At the r²SCAN level, tetragonal barium tetrafluorostannate shows a net spin moment of 0.0 μ_B/atom.